First-principles data

formula, space group, case, functional, remark, result
La2NiAgZn, P21/m, "(010) surface, 9.0 Å film", DFT-PBEsol, -, surface formation energy 1.1 J m-2
MgHfNi, P-62m, -, SevenNet-0 (machine-learned potential), -, volume 17 A^3/atom
Bi2SeO6(110) surface, Ccce, d_slab = 5.3 Å, SCAN+rVV10, -, E_vac − E_VBM 6.7 eV
SnGeS3, P21/c, "nanosheet, layer number N = 1", DFT (LDA), -, hole eff. mass (directional harmonic avg.) 1.419 m₀
Ga2SeS, P2/m, -, rVV10, -, m_e* 0.11 m₀
rhombohedral perovskite BiAlO3, -, "iron on the aluminum site (Fe_Al), 1 out of 8", DFT-PBEsol, -, net magnetic moment of the simulation cell (spin only) 5.001 μB; maximum atom-resolved spin moment 3.958 μB
Fe3Co2Pt4Ni, Pmm2, -, DFT-PBEsol, -, net magnetization 1.4 μB/atom
La2Ir3Ga, R-3m, "platinum on the iridium site (Pt_Ir), 1 out of 12", BEEF-vdW, doubtful: it includes the strain energy of another functional's geometry, substitutional energy -0.6 eV